Computed values

Q: What does r²SCAN on r²SCAN+rVV10 geometries give for a surface Rh atom (bonded to 9 Rh, and to Cl and Mo of the adsorbate; 0.2 Å above the adsorbate-free surface's top heavy atom; one of 2 alike) beside the adsorbed product of the step MoCl5 → MoCl4* + Cl* on bare (111)-oriented rhodium surface (θ = 1.01 nm⁻²) (remark: the product may have lower forms)?
A: The Bader atomic charge q(Rh) in the electronic ground state is 0.04 e and the Bader charge on Rh in the core-hole state, including the charge of the hole is -0.08 e.

Q: What does r2SCAN give for vacancy-mediated boron diffusion on the carbon sublattice in diamond (C) (path: the lowest for long-range travel, charge -1) (remark: this method missed its lab check)?
A: The migration volume (positive if pressure raises the barrier) is -0.4 Å³, the biaxial strain sensitivity of the activation energy for migration, (001) plane, tension positive, signed minimum over orientations is 2 meV/%, the strain derivative of the migration barrier for biaxial strain in the (001) plane (tensile positive), maximum over orientations is 56 meV/%, the lower limit over orientations of the slope of hopping barrier versus tensile strain, uniaxial loading along [110] is -145 meV/% and the highest change in migration barrier per unit tensile strain over all orientations, uniaxial stress along [110] is 200 meV/%.

Task: estimate the rev-vdW-DF2 result for Ru(EtCp) adsorbed on Ru/Si-terminated CsCl-type RuSi(110).
Answer: smallest bond length between Ru of the adsorbate and Si of the surface 2.38 Å, shortest bond from adsorbate Ru to surface Ru 2.49 Å, longest carbon-carbon bond length in the adsorbate 1.52 Å and max. Ru-C bond length (adsorbate) 2.27 Å

Task: estimate the rev-vdW-DF2//r²SCAN+rVV10 result for the reaction Cu(dmae)* + Cl* + Hdmae(g) → Cu(dmae)2* + HCl(g) (dmae = 2-dimethylaminoethoxide) at a top Cu atom (originally bonded to 4 Cl) on (001) CuCl2 (1.67 nm^2 surface supercell) (remark: not checked against measurements; a ligand is more a radical than an anion; a lower magnetic state may exist; a state may be metastable; its electronic state is in doubt).
Answer: ligand uptake energy (negative = exothermic) 0.52 eV

Q: What does DD-r²SCAN give for a nearest-neighbor V_O–V_Hf pair in monoclinic HfZrO4 (space group Pc, monoclinic) (chemically ordered alloy, most stable configuration at every charge state) (remark: not checked against measurements)?
A: The ε(2-/3-) − E_v is 5.33 eV, the pressure dependence of the (-2/-3) level above E_V, d(E_T − E_V)/dP is 8 meV/GPa and the d(E_C − E_T)/dp, -2/-3 level is 6 meV/GPa.

Task: estimate the RPBE + transition-state theory with a kT/h prefactor result for oxygen vacancy near the a-SiO2/a-InGaZnO4 interface (model 2) (3.4 Å into the amorphous InGaZnO4 from interface 2, total charge 0, reaction: the O vacancy + H2 → 2 H on its cations) (remark: one path at one site in one model; not checked against measurements).
Answer: log10 of the forward rate constant (s⁻¹) from the ZPE-corrected barrier at 125 °C 3.2, log10 of the forward rate constant (s⁻¹) from the ZPE-corrected barrier at 400 °C 7.4, log10 of the backward rate constant in s⁻¹, including ZPE correction, at 125 °C 5.0 and log10 of the backward rate constant in s⁻¹, including ZPE correction, at 400 °C 8.5

Task: estimate the transition-state theory on rev-vdW-DF2//r²SCAN+rVV10 (no better than guessing on published processes) result for the initial uptake of bis(ethylcyclopentadienyl)ruthenium after the inhibitor benzotriazole (100 Pa; a layer with a one-molecule gap in each cell wherever it stays) on clean TiN(100) vs. amorphous Si3N4 (4.3 NH2/nm², 4.3 NH/nm²) (precursor supplied at 10 Pa) (remark: this method missed its lab check on sticking probabilities; first steps on ideal surfaces, not a film's selectivity; one patch of a glass that a learned potential made; the slab has a lower form; this approach missed its lab check on selectivity; uptake on TiN(100) may be too low).
Answer: log₁₀ of the uptake-rate ratio of TiN(100) to Si3N4 at 150 °C -14.4, log₁₀ of the uptake-rate ratio of TiN(100) to Si3N4 at 250 °C -11.5 and log₁₀ of the uptake-rate ratio of TiN(100) to Si3N4 at 350 °C -9.6

Q: What does r²SCAN+rVV10 give for (2,4-dimethylpentadienyl)(ethylcyclopentadienyl)ruthenium adsorbed on a full inhibitor layer of butylphosphonic acid (bound by BuPO3H2 + OH* → PC4H10O3* + H2O; 3.4 per nm²) on amorphous SiO2 surface with an OH density of 4.1 nm⁻² (simulation cell cross-section 1.45 nm²) (remark: not checked against measurements; one patch of a glass that a learned potential made; the slab has a lower form)?
A: The molecular E_ads, negative for exothermic adsorption is -0.88 eV.

Task: estimate the HSE06 result for Cr_i in alpha-Si3N4 (remark: a lower state may be missing; less sure for a partly filled d or f shell; the host's gap may be too narrow; this method missed its lab check).
Answer: ε(2+/+) − E_v 2.03 eV, E_c − ε(2+/+) 4.11 eV, ε(+/3-) − E_v 5.12 eV and E_c − ε(+/3-) 1.01 eV

Q: What does ωB97M-V//ωB97X-D3(BJ) give for gaseous SnCpMe3 (name: (cyclopentadienyl)trimethyltin)?
A: The C 2p character of the added electron's orbital after structural rearrangement of the anion is 42 %, the Sn 5p character of the added electron's orbital after structural rearrangement of the anion is 30 %, the Sn 5s character of the added electron's orbital after structural rearrangement of the anion is 17 % and the RMS radius of the excess-electron orbital in the rearranged anion is 2.6 Å.

Task: estimate the PBE0-D3(BJ)/SMD//B3LYP-D4 result for Hf(OH)3(OHf(OH)3) + H2O → 2 Hf(OH)4 in water (1 M undissociated species in pure water, implicit solvent only) (remark: checked against only a few measurements).
Answer: change in Gibbs energy on reaction at 25 °C 6.4 kJ mol⁻¹

Task: estimate the PBE0-D3(BJ)/SMD//B3LYP-D4 with no outer waters result for the aqueous conversion of [Cu(C2H6O7P2)(H2O)3] (square pyramidal, doublet, ligand bound by 2 phosphoryl O, protonated at alcohol O and phosphoryl O ×2) to [Cu(C2H6O7P2)(H2O)4] (octahedral, doublet, ligand bound by 2 phosphoryl O, protonated at alcohol O and phosphoryl O ×2) (balanced by liquid water; ligand, in any protonation state: 1-hydroxyethane-1,1-diphosphonate) (remark: not checked against measurements).
Answer: ΔG° at 25 °C 8.7 kJ mol⁻¹